First-principles data

bare amorphous Al2O3, surface Al atom (bonded to 4 O, and to Cl of the adsorbate; 1.0 Å below the adsorbate-free surface's top heavy atom) beside reacted AlMe2Cl (split into C2H6Al (on Al and O) and Cl (on Al)), coverage 0.90 per nm² by HSE06 ΔSCF on r²SCAN+rVV10 geometries (remark: its lab check passed, but had no case like this; one small patch, and a learned potential made the glass; its calibration, in a metal, may not carry over; other products may be lower) -> core-level Al 2p3/2 binding energy (from the vacuum level of the adsorbate-free surface, calibrated to one measured line) 80.34 eV
MgO (space group Fm-3m), interstitial O, charge -2, atom: Mg with 7 O at 1.83 to 2.43 Å, 1.8 Å from the defect by PBEsol ΔSCF on r²SCAN geometries (remark: such values missed their lab check, which had only other elements; the frozen core may make Mg's shifts 10 to 20% too large) -> core-level Mg 2p binding-energy shift (relative to the perfect crystal) -1.50 eV
gas-phase reaction Al(CH3CH(CH3)O)(CH3)2 + HOSiH2OSiH2OH → Al(OSiH2OSiH2OH)(CH3)2 + CH3CH(CH3)OH, second reactant: a molecular model of a pair of neighbouring silanols; surface modeled: silica by ωB97X-D3(BJ) -> H-O distance (new bond in the second product) 0.96 Å, H-O Mayer bond order (new bond in the second product) 0.98
amorphous SiC:H with a hydrogen content of 42 at.% (simulation cell Si40C44H60), reaction Si-Si + H2O → Si-OH + H-Si of one molecule with one Si-Si bond, at a single typical bond 2.31 Å long, where the attacked atom has 1 Si–H, 2 Si–C and 1 Si–Si bonds and the leaving atom has 2 Si–C and 2 Si–Si, its back-bonds at 103°, 113° and 114° to the reacting bond by r²SCAN+rVV10 (remark: not checked against measurements; the glass is a bond-switching model) -> energy of the molecule beside the bond before it reacts (relative to the free gas and the empty glass) -0.27 eV
TiSi2 (space group #63), Al_Si, 4c Si position, closest atom Si at 2.38 Å by RPBE (remark: not checked against measurements) -> formation energy relative to that of Al's most stable site (extreme Ti-rich limit, where a native defect costs no energy) 0.15 eV, formation energy relative to that of Al's most stable site (extreme Si-rich limit, where a native defect costs no energy) 0.15 eV, formation energy relative to that of Al's most stable site (chemical potentials midway between their two extremes) 0.15 eV
PhSH adsorbed on dried amorphous SiO2, with strained, exposed Si and 1.4 free OH per nm², coverage 0.69 × 10¹⁴ cm⁻², molecular state by r²SCAN+rVV10 (remark: one small patch, and a learned potential made the glass; the surface is metastable, as it has a lower form) -> deformation energy of the surface 0.77 eV, deformation energy of the adsorbate 0.06 eV, interaction energy of the deformed adsorbate and surface -1.94 eV, nonlocal dispersion term of the adsorption energy -0.45 eV
In-Ga-Zn oxide (amorphous, 2:1:3 metal atomic ratio), O atom (bonded to 3 In; to 3 In and 1 Zn without the defect; 3.31 Å from the defect) at an O vacancy holding one H (charge -1; as H on metal; the missing O was bonded to 1 In and 2 Zn; nearest metals Zn at 1.9 Å, Zn at 2.2 Å, In at 2.4 Å, In at 2.8 Å and Zn at 3.1 Å) by r2SCAN (remark: not checked against measurements; a learned potential made the glass; it may ionize in a larger cell; metals trap two of the electrons, and in HSE06 such forms are almost never as stable as charge +1; without the cell's charged background, about 0.2 eV higher per unit of positive charge; with the core hole its sign may differ) -> initial-state O 1s binding-energy shift (relative to its element's mean in the defect-free film) -0.35 eV, initial-state O 1s binding-energy shift (relative to the same atom without the defect) 0.23 eV
In-Ga-Zn oxide (amorphous, 2:2:1 metal atomic ratio), In atom (bonded to 5 O; to 4 O without the defect; 3.22 Å from the defect) at interstitial H (charge +1; as a hydroxyl; nearest metals Ga at 2.4 Å, In at 2.5 Å, Ga at 2.7 Å, Ga at 2.8 Å and In at 3.2 Å) by HSE06 on r²SCAN geometries (remark: such values missed their lab check, which had only other elements; a learned potential made the glass) -> quadrupole coupling C_Q of ¹¹⁵In -304 MHz
Hf0.5Zr0.5O2, tetragonal, S.G. P42/nmc, cation sites 12.5% Ga and 12.5% Nb, cell and ions relaxed to zero stress, single Hf12Zr12Ga4Nb4O64 SQS cell by HSE06 (remark: not checked against measurements; the tetragonal cell is distorted, and is tetragonal only on average) -> shortest edge of the pseudocubic cell 5.020 Å, middle edge of the pseudocubic cell 5.032 Å, longest edge of the pseudocubic cell 5.311 Å
B-substituted wurtzite Al0.67Sc0.33N (16.7% cation-site substitution), film orientation (0001), biaxial strain -1%, one Al24Sc16B8N48 SQS, switching path: uniform, via layered hexagonal by r²SCAN+rVV10 -> volume per cation site (at the transition state) 20.50 Å³, c/a ratio (at the transition state) 1.464, computed band gap (at the transition state) 1.55 eV
amorphous ternary oxide containing indium and gallium in a mole ratio of 1 to 5, O atom (bonded to 2 Ga; to 3 Ga without the defect; 1.82 Å from the defect) at an O vacancy (charge 0; the missing O was bonded to 3 Ga; nearest metals Ga at 1.5 Å, Ga at 1.8 Å, Ga at 2.1 Å, Ga at 3.2 Å and Ga at 3.5 Å) by r2SCAN (remark: not checked against measurements; a learned potential made the glass; with the core hole its sign may differ) -> initial-state O 1s binding-energy shift (relative to its element's mean in the defect-free film) -0.38 eV, initial-state O 1s binding-energy shift (relative to the same atom without the defect) 0.32 eV
gaseous AsCl2(NHMe), name: dichloro(methylamino)arsine by ωB97X-D3(BJ) -> shortest As-Cl distance (center to ligand) 2.171 Å, longest As-Cl distance (center to ligand) 2.198 Å, As-N distance 1.798 Å, Cl-As-Cl angle 96 degrees, smallest Cl-As-N angle 98 degrees, largest Cl-As-N angle 102 degrees
gaseous Zn(tBu)2, name: bis(tert-butyl)zinc by B2GP-PLYP-D3(BJ)//ωB97X-D3(BJ) -> vertical ionization energy 7.73 eV
gaseous RuCl2(CO)3 by PBE0-D3(BJ) -> dipole moment 4.67 D, HOMO energy -7.96 eV, computed HOMO-LUMO gap 4.13 eV, zero-point energy 75.2 kJ/mol, standard entropy at 298 K 433 J/(mol K)
clean W(110), reaction MoF6 → MoF5* + F* at a full inhibitor layer of aniline (bound by aniline → C6H6N* + ½ H2; 2.0 per nm²), surface cell area 1.48 nm², p = 10 Pa by transition-state theory on optB88-vdW//r²SCAN+rVV10 (remark: not checked against measurements; an unconfirmed saddle; other bonds change too; with estimated vibrations) -> log10 of the reverse rate constant in s⁻¹ (400 °C) 5.6
aqueous cleavage of the In-O bond of In(OH)2(H2O)-OSi(OH)3 (a cluster model of a silicate of In) by water, 3 extra explicit H2O, pure water, hydrolysis reaction by LC-ωPBE-D3(BJ)/SMD//B3LYP-D4 (remark: this method missed its lab check; the change with temperature is unreliable; the metal has fewer neighbors than in many solids, so may react far more easily than its film; the metal may hold too few waters; ωB97M-V's barriers on metals are below measured ones; forms with a further bridge, which can be much lower, were left out) -> log10 of the Eyring rate per bond in s⁻¹ (80 °C, in pure water) 8.2, log10 of the Eyring rate per bond in s⁻¹ (160 °C, in pure water) 8.8
gas-phase dissociative ionization e⁻ + InMe(iPr) → In(iPr) + CH3⁺ + 2 e⁻ by B2GP-PLYP-D3(BJ)//ωB97X-D3(BJ) (remark: not checked against measurements) -> thermochemical threshold energy at 0 K 10.82 eV
ZnInGaO4 (space group #160), As_In, ordered approximant, zero net defect charge by PBEsol -> distance from As to O (the 2 nearest O) 2.12 Å, stretching force constant between As and O (the 2 nearest O) 0.4 eV/Å², distance from As to O (the 3rd nearest O) 2.14 Å, stretching force constant between As and O (the 3rd nearest O) 0.2 eV/Å², distance from As to O (the 4th nearest O) 2.17 Å, stretching force constant between As and O (the 4th nearest O) -0.1 eV/Å²
gas-phase ion-pair formation e⁻ + GaH(OEt) → GaH⁻ + OEt⁺ (rearranged) + e⁻ by r²SCAN-D4//ωB97X-D3(BJ) (remark: not checked against measurements) -> thermochemical threshold energy at 0 K 8.52 eV
PF3 adsorbed on Si-terminated IrSi(011) (axes b < a < c) by detailed balance with unit sticking on RPBE//rev-vdW-DF2 (remark: the same calculation in rev-vdW-DF2 missed its lab check on binding energies) -> log10 of the desorption rate constant in s⁻¹ (200 °C) 10.1, log10 of the desorption rate constant in s⁻¹ (300 °C) 11.2, log10 of the desorption rate constant in s⁻¹ (400 °C) 11.9
reaction Al(C2H5)2(EtCp)* → Al(C2H5)(EtCp)* + C2H5* on Al/Ni-terminated NiAl(110) by harmonic transition-state theory on rev-vdW-DF2 (remark: this method missed its lab check on barriers; the path may not begin at the reactant's pose) -> log10 of the backward rate constant in s⁻¹ (300 °C, per site at unit coverages) 9.9, log10 of the reaction probability per collision from the gas (300 °C) 0.0
α-CaF2, P_Ca by HSE06 (remark: this charge state isn't settled) -> distance from the P atom to its nearest neighbour, F (charge -1) 2.02 Å, displacement of the P atom from the lattice site (charge -1) 1.17 Å, distance from the P atom to its nearest neighbour, F (charge -2) 1.78 Å, displacement of the P atom from the lattice site (charge -2) 1.07 Å, distance from the P atom to its nearest neighbour, Ca (charge -4) 2.61 Å, displacement of the P atom from the lattice site (charge -4) 1.39 Å
β-Si3N4, Na_Si, direction-averaged, defect charge -3, carrier-phonon scattering not included by HSE06 (partly with r²SCAN force constants) + T-matrix and Boltzmann transport (remark: the same calculation in r2SCAN missed its lab check on dopants that give free carriers; the defect's scattering is probably a little low; rough, as it's largely extrapolated to long waves; this method makes the pure crystal's conductivity far too high) -> lattice thermal conductivity at 300 K (1e21 defects/cm³) 22.9 W/(m K)
Be-substituted InP (F-43m, 3.7% Be occupancy on the In site, 7.3×10²⁰ cm⁻³), periodic dopant array, charge state q = 0, cell fixed to the undoped r2SCAN+rVV10 lattice, no SOC by LAK on r²SCAN geometries (remark: not checked against measurements) -> band velocity relative to the undoped band's (corrected for the array's band folding, at the Fermi surface) 0.97, spectral weight kept by the unfolded band (at the Fermi surface) 98 %, share of the band on Be (at the Fermi surface) 0.5 %, share of the band on the replaced atom before doping (at the Fermi surface) 1.0 %
a free-standing (10-10) film of 6 cation layers cut from wurtzite (P63mc) AlN, at -2% biaxial strain, bare by HSE06 on r²SCAN+rVV10 geometries (remark: this method missed its lab check; the k-mesh can miss a band edge) -> ionisation energy (from the bulk band edge, mean of both faces) 6.60 eV
clean Si0.25Ge0.75(001)-2×1, band of the Si-H stretch of SiH3 bonded to Si (the lower in wavenumber of 2 such; one mode per cell) at the reacting site after the step Si2H6(g) → Si2H5* + H* (at the two atoms of one dimer (bare Si and bare Si)), in-plane cell area of 2.5 nm² by r²SCAN+rVV10 (remark: the product may have lower forms) -> mean length of the stretching bonds 1.513 Å, Cartesian force constant between the bond's two atoms (along the bond) 13.2 eV/Å²
amorphous WO3 with 4.1 OH per nm² (a model of tungsten's native oxide), reaction O-H* + HfCpCl3 → O-Hf(C5H5)Cl2* + HCl (HfCpCl3 = trichloro(cyclopentadienyl)hafnium), 1.46 nm² cell by optB88-vdW//r²SCAN+rVV10 (remark: not checked against measurements; one patch of a glass that a learned potential made) -> reaction energy (from the separated reactants to the adsorbed products) -0.83 eV, reaction energy (from the separated reactants to the separated products) -0.73 eV, desorption energy of the gaseous product 0.10 eV
Ir (space group Fm-3m), Al-O pair (Al on Ir's site and O off-centre on a vacant Ir site), 108-site supercell, 4.85 Å apart, on lattice sites 4.72 Å apart, sharing no host neighbours, O beside 3 Ir by r2SCAN -> shortest O-Ir distance 2.00 Å, displacement of O off the lattice site 1.12 Å
layered hexagonal (held flat) AlN with Lu on 33.3% of the cation sites, clamped to the wurtzite phase's (0001) plane at +1% biaxial strain, one quasi-random Al32Lu16N48 cell by HSE06 on r²SCAN+rVV10 geometries (remark: not checked against measurements) -> highest filled level relative to the wurtzite film's (aligned at the anions) 1.27 eV, lowest empty level relative to the wurtzite film's (aligned at the anions) -0.43 eV
wurtzite Al0.83Sc0.17N with charge-compensating vacancies on 4.17% of cation sites and 4.17% of N sites, cell and ions relaxed to zero stress, single Al38Sc8N46 SQS cell by r²SCAN+rVV10 -> effective coordination number of Al 3.9, mean bond length of Al 1.892 Å, effective coordination number of Sc 3.8, mean bond length of Sc 2.060 Å, effective coordination number of N 3.8, mean bond length of N 1.909 Å
monoclinic (P21/c) HfO2 with Zr on 75% of the cation sites, stress-free, one quasi-random Zr24Hf8O64 cell by r²SCAN+rVV10 -> effective coordination number of Zr 6.7, mean bond length of Zr 2.141 Å, effective coordination number of Hf 6.8, mean bond length of Hf 2.130 Å, effective coordination number of O 3.4, mean bond length of O 2.139 Å
reaction RuO(EtCp)* → Ru(EtCp)* + O* on Ru(10-11) by rev-vdW-DF2 -> Ru-O distance in the transition state (breaking bond) 2.46 Å, magnitude of the transition state's imaginary frequency (rigid slab) 133 cm-1, net Bader charge on the adsorbate in the transition state -0.59 e, zero-point correction to the forward barrier -0.02 eV